DFT results

* AgMg2InTe4 (I-42m, No. 121), Va_Ag: r2SCAN+rVV10 with HSE06 band edges (remark: further charges may be stable) (0/-) charge transition level above the VBM 0.23 eV, (0/-) charge transition level below the CBM 1.82 eV
* 4H-SiC (P6_3mc, No. 186), Ta_i: DD-RSH-CAM (2+/+) charge transition level above the VBM 1.80 eV, (2+/+) charge transition level below the CBM 1.56 eV, (+/0) charge transition level above the VBM 2.47 eV, (+/0) charge transition level below the CBM 0.89 eV, (0/-) charge transition level above the VBM 2.87 eV, (0/-) charge transition level below the CBM 0.49 eV
* Lu6WO12 (R-3), F on O's site, site 18f at 0.03 0.22 0.4: r2SCAN with HSE06 band edges (+/0) charge transition level above the VBM 3.52 eV, (+/0) charge transition level below the CBM 0.80 eV
* monoclinic HfO2 (P21/c), Ta on Hf's site next to Zr on Hf's site: PBE0 (+/0) charge transition level above the VBM 4.95 eV, (0/-) charge transition level above the VBM 5.56 eV
* grossular garnet Ca3Al2Si3O12, Va_O: DD-RSH-CAM (remark: further charges may be stable) (2+/0) charge transition level above the VBM 5.06 eV, (2+/0) charge transition level below the CBM 4.12 eV, (0/-) charge transition level above the VBM 8.37 eV, (0/-) charge transition level below the CBM 0.81 eV, (-/2-) charge transition level above the VBM 9.08 eV, (-/2-) charge transition level below the CBM 0.10 eV
* Y2(CO3)3 (I2_13, No. 199), Cl_O, 12b site (0.48, 0, 0.25): HSE06 hybrid DFT (remark: further charges may be stable) (+/0) charge transition level above the VBM 4.45 eV, (+/0) charge transition level below the CBM 3.28 eV, (0/-) charge transition level above the VBM 4.57 eV, (0/-) charge transition level below the CBM 3.16 eV
* schafarzikite-type MgSb2O4, Mg_Sb: r2SCAN with HSE06 band edges (remark: further charges may be stable) (0/-) charge transition level above the VBM 1.18 eV, (0/-) charge transition level below the CBM 2.25 eV
* clinoenstatite-type MgGeO3, Va_O, 8f (0.12, 0.26, 0.12): HSE06 hybrid DFT (remark: further charges may be stable) (2+/0) charge transition level above the VBM 1.80 eV, (2+/0) charge transition level below the CBM 2.79 eV
* Sb8Se3S9 (P-1, No. 2), S_Sb, Wyckoff site 2i, x = 0.36, y = 0.17, z = 0.47: HSE06 hybrid DFT (+/-) charge transition level above the VBM 0.58 eV, (+/-) charge transition level below the CBM 1.10 eV
* Ca4GeN4 (P2_1/c, No. 14), Va_Ge: HSE06 hybrid DFT (4+/3+) charge transition level above the VBM 0.60 eV, (4+/3+) charge transition level below the CBM 1.85 eV, (3+/2+) charge transition level above the VBM 1.03 eV, (3+/2+) charge transition level below the CBM 1.42 eV, (2+/+) charge transition level above the VBM 1.50 eV, (2+/+) charge transition level below the CBM 0.96 eV
* 2H-AlN, Fe_Al: PBE0 (+/0) charge transition level above the VBM 0.77 eV, (0/-) charge transition level above the VBM 3.76 eV [observed: AlN (P63mc): defect level above the valence band 3 eV (for Fe, acceptor, (-/0), Al site, photoluminescence excitation spectroscopy)]
* Al7BN8 (Cm), interstitial Al: r2SCAN with HSE06 band edges (3+/2+) charge transition level above the VBM 2.09 eV, (3+/2+) charge transition level below the CBM 2.99 eV, (2+/+) charge transition level above the VBM 3.56 eV, (2+/+) charge transition level below the CBM 1.53 eV, (+/0) charge transition level above the VBM 4.25 eV, (+/0) charge transition level below the CBM 0.83 eV
* Li3HoSb2 (P-3m1, No. 164), Sb_i: HSE06 hybrid DFT (remark: further charges may be stable; 4f levels left out) (0/-) charge transition level above the VBM 0.00 eV, (0/-) charge transition level below the CBM 0.14 eV
* La2SiO4Se (Pbcm, No. 57), Va_Se: r2SCAN with HSE06 band edges (remark: further charges may be stable) (2+/+) charge transition level above the VBM 1.88 eV, (2+/+) charge transition level below the CBM 1.87 eV, (+/0) charge transition level above the VBM 2.54 eV, (+/0) charge transition level below the CBM 1.21 eV
* Cs3Al2Sb3 (P2_1/m, No. 11), O_Sb, Wyckoff position 2e at (0.68, 0.25, 0.27): HSE06 hybrid DFT (+/0) charge transition level above the VBM 1.21 eV, (+/0) charge transition level below the CBM 0.05 eV
* BaMg5As4 (P-3m1, No. 164), K_Ba: HSE06 hybrid DFT (0/-) charge transition level above the VBM 0.01 eV, (0/-) charge transition level below the CBM 1.37 eV